Task: estimate the r2SCAN ΔSCF result for Ta at the Ga position in zincblende GaAs (charge +2, atom: As with 1 Ta at 2.47 Å and 3 Ga at 2.53 Å, 2.5 Å from the defect) (remark: such values missed their lab check; one k-point can split like atoms by about 0.3 eV; less sure, as charge may have moved towards the hole).
Answer: EB(As 3d) − EB(As 3d, perfect crystal) 0.51 eV and final-state term of the As 3d CLS (referenced to the defect-free bulk) -0.03 eV